- TiCoLa2S5 (P21/m, #11): r²SCAN+rVV10 net magnetic moment μ 0.0 Bohr magnetons per atom
- NiHf2GeTe5 (P-3m1): r²SCAN+rVV10 net magnetic moment μ 0.0 Bohr magnetons per atom